DFT results

formula & space group & system & theory & remark & result \\
\hline
amorphous oxide with a metal composition of In:Ga:Zn = 1:1:2 & - & Ga atom (neighbours O at 1.91, 1.92, 1.95 and 1.96 Å; H at 1.66 Å; nearest metal Ga at 3.17 Å; 1.66 Å from the defect) at interstitial H (charge -1; as H on metal; nearest metals Ga at 1.7 Å, In at 1.9 Å, Zn at 2.8 Å, Zn at 2.9 Å and Zn at 3.2 Å) & LAK ΔSCF on r2SCAN geometries & not checked against measurements; a learned potential made the glass; usually not the lowest form at this charge; without the cell's charged background, about 0.2 eV higher per unit of positive charge & core-level Ga 2p binding-energy shift (relative to its element's mean in the defect-free film) -0.04 eV \\
amorphous gallium zinc oxide with an atomic Ga:Zn ratio of 1:2 & - & Ga atom (with a share of the trapped electrons; neighbours O at 1.89, 1.93 and 1.96 Å; nearest metal Ga at 2.52 Å; 1.64 Å from the defect) at an O vacancy with one H 2.8 Å away (charge -1; as H on metal; the missing O was bonded to 3 Ga; the metals nearest to the vacant site are Ga at 1.5 Å, Ga at 1.6 Å, Ga at 2.5 Å, Zn at 3.3 Å and Zn at 3.7 Å) & r2SCAN ΔSCF & not checked against measurements; a learned potential made the glass; metals trap two of the electrons, and in HSE06 such forms are almost never as stable as charge +1; without the cell's charged background, about 0.2 eV higher per unit of positive charge & core-level Ga 2p binding-energy shift (relative to its element's mean in the defect-free film) -0.15 eV \\
amorphous In-Ga-Zn oxide (In:Ga:Zn = 3:2:1) & - & random atom, defect-free & HSE06 ΔSCF on r2SCAN geometries & not checked against measurements; a learned potential made the glass & core-level Ga 2p binding-energy shift (relative to its element's mean in the defect-free film, mean over 16 sites) 0.05 eV; core-level Ga 2p binding-energy shift (relative to its element's mean in the defect-free film, lowest of 16 sites) -0.22 eV; core-level Ga 2p binding-energy shift (relative to its element's mean in the defect-free film, highest of 16 sites) 0.78 eV; scatter (1σ) of the core-level Ga 2p binding-energy shift (over 16 sites) 0.24 eV; core-level Ga 2p binding-energy shift (relative to its element's mean in the defect-free film, mean over the 13 sites where it's bonded to 4 O) 0.07 eV; core-level Ga 2p binding-energy shift (relative to its element's mean in the defect-free film, mean over the 3 sites where it's bonded to 5 O) -0.05 eV \\
amorphous In-Ga oxide (In:Ga = 1:2) & - & Ga atom (with a share of the trapped electrons; neighbours O at 1.83, 1.92 and 1.98 Å; nearest metal Ga at 2.47 Å; 1.69 Å from the defect) at an O vacancy (charge 0; the missing O was bonded to 2 Ga; nearest metals Ga at 1.6 Å, Ga at 1.7 Å, Ga at 2.6 Å, In at 3.3 Å and In at 3.5 Å) & LAK ΔSCF on r2SCAN geometries & not checked against measurements; a learned potential made the glass & core-level Ga 2p binding-energy shift (relative to its element's mean in the defect-free film) -0.20 eV \\
wurtzite GaN & - & Ag interstitial (Ag_i), charge +1, atom: Ga with 4 N at 1.86 to 2.11 Å, 1 Ag at 2.29 Å and 3 Ga at 2.58 to 2.68 Å, part of the defect & HSE06 ΔSCF on r2SCAN geometries & such values missed their lab check, which had only other elements & core-level Ga 2p binding-energy shift (relative to the perfect crystal) 1.23 eV \\
amorphous oxide with a metal composition of In:Ga:Zn = 1:3:2 & - & Ga atom (neighbours O at 1.84, 1.85 and 1.85 Å; H at 1.56 Å; nearest metal Ga at 2.96 Å; 1.56 Å from the defect) at interstitial H (charge -1; as H on metal; nearest metals Ga at 1.6 Å, Zn at 1.8 Å, Ga at 3.1 Å, In at 3.2 Å and Ga at 3.3 Å) & LAK ΔSCF on r2SCAN geometries & not checked against measurements; a learned potential made the glass; usually not the lowest form at this charge; without the cell's charged background, about 0.2 eV higher per unit of positive charge & core-level Ga 2p binding-energy shift (relative to its element's mean in the defect-free film) -0.09 eV \\
Ga2O3 in the amorphous phase & - & Ga atom (neighbours O at 1.84, 1.84 and 1.94 Å; H at 1.54 Å; nearest metal Ga at 2.92 Å; 1.54 Å from the defect) at an O vacancy with one H 3.0 Å away (charge -1; as H on metal; the missing O was bonded to 3 Ga; the metals nearest to the vacant site are Ga at 1.5 Å, Ga at 1.8 Å, Ga at 2.3 Å, Ga at 3.2 Å and Ga at 3.5 Å) & HSE06 ΔSCF on r2SCAN geometries & not checked against measurements; a learned potential made the glass; metals trap two of the electrons; without the cell's charged background, about 0.2 eV higher per unit of positive charge & core-level Ga 2p binding-energy shift (relative to its element's mean in the defect-free film) -0.86 eV \\
amorphous gallium zinc oxide with an atomic Ga:Zn ratio of 5:1 & - & Ga atom (neighbours O at 1.83, 1.84 and 1.91 Å; H at 1.55 Å; nearest metal Ga at 2.98 Å; 1.55 Å from the defect) at interstitial H (charge -1; as H on metal; nearest metals Ga at 1.6 Å, Zn at 2.2 Å, Zn at 2.8 Å, Ga at 2.9 Å and Ga at 3.0 Å) & r2SCAN ΔSCF & not checked against measurements; a learned potential made the glass; usually not the lowest form at this charge; without the cell's charged background, about 0.2 eV higher per unit of positive charge & core-level Ga 2p binding-energy shift (relative to its element's mean in the defect-free film) -0.04 eV \\
amorphous indium gallium oxide with an atomic In:Ga ratio of 3:1 & - & Ga atom (neighbours O at 1.86, 1.87, 1.97 and 2.01 Å; H at 1.69 Å; nearest metal In at 3.19 Å; 1.69 Å from the defect) at an O vacancy holding one H (charge +1; as H on metal; the missing O was bonded to 3 In and 1 Ga; nearest metals Ga at 1.8 Å, In at 2.2 Å, In at 2.3 Å, In at 2.8 Å and Ga at 3.4 Å) & r2SCAN ΔSCF & not checked against measurements; a learned potential made the glass; without the cell's charged background, about 0.2 eV higher per unit of positive charge & core-level Ga 2p binding-energy shift (relative to its element's mean in the defect-free film) -0.06 eV \\
amorphous gallium zinc oxide with an atomic Ga:Zn ratio of 2:1 & - & Ga atom (with a share of the trapped electrons; neighbours O at 1.84, 1.91 and 1.95 Å; nearest metal Ga at 2.52 Å; 1.59 Å from the defect) at an O vacancy (charge 0; the missing O was bonded to 2 Ga and 1 Zn; nearest metals Ga at 1.5 Å, Ga at 1.6 Å, Zn at 2.4 Å, Zn at 3.1 Å and Ga at 3.2 Å) & r2SCAN ΔSCF & not checked against measurements; a learned potential made the glass & core-level Ga 2p binding-energy shift (relative to its element's mean in the defect-free film) -0.53 eV \\
a-SiO2-coated a-InGaZnO4 & - & Ga atom (bonded to 4 O at 1.81 to 2.05 Å and 1 Cl at 2.39 Å; bonded to the added Cl; 2.4 Å into the amorphous InGaZnO4 from the interface) at an O vacancy with added Cl (charge +1; 3.3 Å into the amorphous InGaZnO4 from the interface) in a stack & r2SCAN ΔSCF on HSE06 geometries & atoms' shifts narrowly missed their lab check; one small model of the interface; includes a wider rearrangement of the stack & core-level Ga 2p binding-energy shift (relative to the mean line inside the amorphous InGaZnO4 without the defect) 0.74 eV \\
amorphous InGaZnO4 cooled from the melt at 270 K/ps & - & Ga atom (with a share of the trapped electrons; neighbours O at 1.84, 1.93 and 1.98 Å; nearest metal Zn at 2.71 Å; 1.69 Å from the defect) at an O vacancy holding one H (charge -1; as H on metal; the missing O was bonded to 1 In, 1 Ga and 2 Zn; nearest metals Ga at 1.7 Å, Zn at 1.9 Å, In at 2.1 Å, Zn at 2.2 Å and Zn at 3.4 Å) & LAK ΔSCF on r2SCAN geometries & not checked against measurements; a learned potential made the glass; metals trap two of the electrons, and in HSE06 such forms are almost never as stable as charge +1; without the cell's charged background, about 0.2 eV higher per unit of positive charge & core-level Ga 2p binding-energy shift (relative to its element's mean in the defect-free film) -0.53 eV \\
amorphous gallium zinc oxide with an atomic Ga:Zn ratio of 1:5 & - & Ga atom (neighbours O at 1.83, 1.84 and 1.86 Å; H at 1.60 Å; nearest metal Zn at 2.89 Å; 1.6 Å from the defect) at an O vacancy holding one H (charge +1; as H on metal; the missing O was bonded to 1 Ga and 3 Zn; nearest metals Ga at 1.8 Å, Zn at 2.0 Å, Zn at 2.5 Å, Zn at 2.7 Å and Ga at 3.2 Å) & r2SCAN ΔSCF & not checked against measurements; a learned potential made the glass; without the cell's charged background, about 0.2 eV higher per unit of positive charge & core-level Ga 2p binding-energy shift (relative to its element's mean in the defect-free film) 0.44 eV \\
amorphous gallium zinc oxide with an atomic Ga:Zn ratio of 1:1 & - & Ga atom (with a share of the trapped electrons; neighbours O at 1.87, 1.93 and 1.98 Å; nearest metal Ga at 2.47 Å; 1.66 Å from the defect) at an O vacancy holding one H (charge -1; as H on metal; the missing O was bonded to 2 Ga and 2 Zn; nearest metals Ga at 1.1 Å, Ga at 1.7 Å, Zn at 2.3 Å, Zn at 2.4 Å and Zn at 3.5 Å) & LAK ΔSCF on r2SCAN geometries & not checked against measurements; a learned potential made the glass; metals trap two of the electrons; without the cell's charged background, about 0.2 eV higher per unit of positive charge & core-level Ga 2p binding-energy shift (relative to its element's mean in the defect-free film) -0.35 eV \\
zinc-blende GaAs & F-43m & As on Ga's site next to C on As's site, charge +1, atom: Ga with 1 C at 2.12 Å and 3 As at 2.50 to 2.52 Å, 2.1 Å from the defect & r2SCAN ΔSCF & such values missed their lab check, which had only other elements; one k-point can split like atoms by about 0.3 eV & core-level Ga 2p binding-energy shift (relative to the perfect crystal) 0.26 eV; initial-state part of the Ga 2p shift (relative to the perfect crystal) 0.20 eV; final-state (screening) part of the Ga 2p shift (relative to the perfect crystal) 0.06 eV \\
fully strained Al0.25Ga0.75N epilayer on GaN(0001) & - & Ga atom (bonded to 3 N at 1.96 to 2.01 Å; 1.9 Å from the defect's centre; 1.6 Å into the Al0.25Ga0.75N from the interface at the Ga face (0001) of GaN) at an N vacancy (charge 0; spin moment 1 μB; 1.0 Å into the Al0.25Ga0.75N from the interface at the Ga face (0001) of GaN) in a stack & r2SCAN ΔSCF on HSE06 geometries & atoms' shifts narrowly missed their lab check; one small model of the interface; the alloy is an ordered stand-in; the mean of any spin-split line & core-level Ga 2p binding-energy shift (relative to the same atom without the defect) -0.25 eV \\